Calculated properties

DFT-HSE06 run on LiScC (F-43m), +1% uniaxial strain along [111] finished: computed smallest direct gap = 1.700 eV
DFT-HSE06 run on ordered Rb0.5Cs0.25K0.25AgTe (C2/m, #12) finished: formation energy = -0.8 eV/atom
DFT-HSE06 run on ordered Cs0.25Rb0.75O (C2, #5) (remark: doubtful: it includes the strain energy of another functional's geometry) finished: energy of mixing from CsO and RbO in the Cmce structure = 4.273 meV/atom
DFT-r2SCAN run on VNb3CN3 (P3m1, #156) finished: resistivity from phonons at 300 K (in the basal plane) = 24.46 μΩ cm, resistivity from phonons at 300 K (along c) = 79.56 μΩ cm, electron-phonon coupling constant λ = 0.311, electrons' mean free path at 300 K = 5.942 nm
MACE-MPA-0 (machine-learned potential) run on Mg2CdZnS4 (Cm) finished: bulk modulus = 57 GPa
DFT-PBEsol run on ordered CdS0.25Se0.25Te0.5 (P-42m, #111), +6.75% shear strain between [001] and [100] finished: energy relative to the unstrained cell = 8.561 meV/atom, shear stress = 1.358 GPa
DFT-HSE06 run on VCr3B2 (Fmm2, #42) finished: density of states within about 0.4 eV of the Fermi level = 0.438 states/eV per atom, highest zone-centre vibration of the computed cell = 709.7 cm⁻¹
LDA+U run on NbVO5 (P4/nmm, #129) finished: hole mass (harmonic mean over directions) = 2.123 m_e